## orthorhombic Ba2Mg3CdAs4 (#21)
HSE06+D3 results
computed direct band gap: 1.18 eV
computed electronic band gap E_g with SOC included: 0.88 eV
density ρ: 5.18 g/cm3
ΔE vs. competing phases: 20 meV/atom

## rhombohedral LaYZnGaGeAsO2 (#160)
r²SCAN results
G: 45 GPa
elastic modulus: 116 GPa

## tetragonal Cu2Zn3O5 (#119)
r2SCAN+U results
magnetic moment: 0.00 μB/atom

## Heusler LiPd2Ga (Fm-3m), (111) surface
r²SCAN results
E_surf: 1.19 J m⁻²

## Ti5O3N4 (C2/m)
GGA-PBEsol results
G: 118 GPa
elastic modulus: 299 GPa

## orthorhombic NbBeSi (#71)
r²SCAN results
magnetic moment: 0.00 μB/atom

## tetragonal Sn4Ge25 (#82)
r²SCAN results
computed band gap: 0.00 eV

## orthorhombic CoGe (#62)
r²SCAN results
enthalpy of formation: -0.11 eV atom⁻¹

## orthorhombic LuAu2ScSe2S2 (#26)
r2SCANh results
volume per atom: 23.1 A^3/atom

## monoclinic NaCuO2 (#12), temperature: 300
r2SCAN+U results
largest principal value of the r2SCAN+U BTE lattice thermal conductivity tensor at room temperature: 41.12 W m-1 K-1
κ_l,avg (300 K, isotopically pure, BTE, r²SCAN+U): 19.14 W m-1 K-1
four-phonon contribution to the total scattering rate of heat-carrying phonons at room temperature (BTE, r2SCAN+U): 13.7 %
MFP above which phonons contribute half of κ_L at room temperature from the Boltzmann transport equation with r²SCAN+U: 25.7 nm
lattice thermal conductivity along the a axis at room temperature from the Boltzmann transport equation with r2SCAN+U: 6.06 W m-1 K-1
b-axis lattice thermal conductivity κ_l at room temperature from Boltzmann transport theory at the r²SCAN+U level: 41.12 W m-1 K-1

## orthorhombic SnBrF (#19)
r²SCAN results
clamped-ion permittivity ε_∞ computed with the r2SCAN functional: 4.02

## vysotskite (PdS)
HSE06 results
magnetic moment: 0.00 μB/atom